Computed values

ωB97X-D3(BJ) run on gaseous Ge(hmds)2⁺, doublet, cation of: bis(bis(trimethylsilyl)amido)germanium finished: zero-point vibrational energy (ZPVE) = 12.587 eV
ωB97X-D3(BJ) run on gaseous TiCl3(Me-amd)⁻, doublet, anion of: trichloro(N,N'-dimethylacetamidinato)titanium finished: zero-point vibrational energy (ZPVE) = 3.691 eV
ωB97X-D3(BJ) run on gaseous CrCp(CO)2(NO)⁻, doublet, anion of: dicarbonyl(cyclopentadienyl)(nitrosyl)chromium finished: zero-point vibrational energy (ZPVE) = 2.953 eV
ωB97X-D3(BJ) run on gaseous HfCl3(hmds)⁻, doublet, anion of: (bis(trimethylsilyl)amido)trichlorohafnium finished: zero-point vibrational energy (ZPVE) = 6.326 eV
ωB97X-D3(BJ) run on gaseous BMe2(dmp)⁺, doublet, cation of: (3-dimethylaminopropyl)dimethylborane finished: zero-point vibrational energy (ZPVE) = 6.788 eV
ωB97X-D3(BJ) run on gaseous W(CO)5(NMe3), name: pentacarbonyl(trimethylamine)tungsten finished: zero-point vibrational energy (ZPVE) = 4.529 eV
ωB97X-D3(BJ) run on gaseous VH(NHMe)3⁻, triplet, anion of: hydridotris(methylamido)vanadium finished: zero-point vibrational energy (ZPVE) = 4.456 eV
ωB97X-D3(BJ) run on gaseous BH2(NiPr2)⁺, doublet, cation of: (diisopropylamino)borane finished: zero-point vibrational energy (ZPVE) = 5.889 eV